Computed values

Within PET-MAD-S 1.6 (machine-learned potential), Ti8Si5Ge3 [P2/m] ((001)-plane biaxial strain: +3%) is found to have an atomic volume of 16 A^3/atom.
Within MACE-MPA-0+D3(BJ) (machine-learned potential), RbNaO8Br2 [R3m] is found to have an atomic volume of 19 A^3/atom.